Calculated properties

1. GaIn2Al3P4As2 [Cm, no. 8]: HSE06 computed band gap 2.18 eV
2. K3OBr [P4/mbm, no. 127]: HSE06 computed band gap 2.14 eV
3. ZrCu2Tl2S4(010) surface [C2/m, no. 12], 7.4 Å film: HSE06 computed band gap 2.27 eV
4. Ag4Au4Pt [I4/mmm, no. 139]: HSE06 computed band gap 0.00 eV
5. PbS [P63/mmc, no. 194]: r²SCAN computed band gap 0.25 eV [experiment: PbS (Fm-3m): band gap 0.4 eV (298 K)]
6. ordered Hf0.8Zr0.2Se2 [C2/m, no. 12], nanosheet, 2 layers: MS2 computed band gap 0.71 eV
7. ordered InP0.5As0.5(100) surface [Pca21, no. 29], 3.6 Å film: HSE06 computed band gap 2.43 eV
8. TiO2 [Pnma], (001) surface, 9.0 Å film: PBEsol computed band gap 2.67 eV [experiment: bulk TiO2 (phase not stated): band gap 3.0 eV (298 K)]
9. ordered PtSe1.5Te0.5 [P21/m, no. 11], nanosheet, 1 layer: HSE06+D3(BJ) computed band gap 0.86 eV
10. ZrSc3, (0001) slab, about 8 Å thick: LDA+SOC computed band gap 0.00 eV
11. Al4Cu5Co(010) surface [C2/m, no. 12], 5.9 Å film: HSE06 computed band gap 0.00 eV
12. Ni3Cu2Ga [Cmmm], (100) surface, 3.7 Å film: r²SCAN computed band gap 0.00 eV
13. Cs2SnCl3Br [I4mm], (100) surface, 11.0 Å film: PBEsol+D3 computed band gap 2.31 eV
14. Al2Cu3Ag(11-20) surface [P3m1, no. 156], 6.9 Å film: HSE06 computed band gap 0.00 eV
15. Ga3InN2As2 [P3m1, no. 156]: TM computed band gap 0.00 eV
16. CoAgAl2 [I-4m2], (100) surface, 5.5 Å film: HSE06 computed band gap 0.00 eV
17. AgLa2Si(010) surface [P21/m, no. 11], 8.8 Å film: HSE06 computed band gap 0.00 eV
18. orthorhombic InS: PBEsol computed band gap 0.82 eV [experiment: band gap 2.07 eV (β, orthorhombic, indirect)]
19. VTiN [Cmmm, no. 65]: PBEsol computed band gap 0.00 eV
20. ordered InTe0.5Se0.5 [P-3m1, no. 164]: r2SCAN+rVV10 computed band gap 0.64 eV
21. AlCo(11-20) surface [P3m1, no. 156], 8.0 Å film: HSE03 computed band gap 0.00 eV [experiment: bulk AlCo (Pm-3m): band gap 0 eV (metallic, no gap)]
22. Pd6ZnIn5 [C2/m], (010) surface, 20.5 Å film: PBEsol computed band gap 0.00 eV
23. Bi2SnZr6(10-10) surface [P-62m, no. 189], 13.3 Å film: SOGGA computed band gap 0.00 eV
24. V2NiSe6 [C2/m, no. 12], nanosheet, 1 layer: vdW-DF-cx computed band gap 0.00 eV